| Crystal | Symmetry | Method | net spin moment [μ_B/atom] |
|---|---|---|---|
| intermetallic Zn₃GaAl₄ | R3̄m | r2SCAN meta-GGA | 0.00 |
| η-AuSn₄ | Ccce | r2SCAN meta-GGA | 0.00 |
| SrLa3Te4 | Pm-3m | DFT (PBEsol) | 0.00 |
| magnesium germanide MgGe | P4/mmm | DFT (PBEsol) | 0.00 |
| MgGa(BO₃)(CO₃) | R3 | r2SCAN+rVV10 | 0.00 |
| TiNb2Se | P4/nmm | r2SCAN meta-GGA | 0.00 |
| Sc2ON | P4/mmm | r2SCAN meta-GGA | 0.00 |
| Li₃Ti₄Ir₄CuSi₄ | P4̄3m | r2SCAN meta-GGA | 0.00 |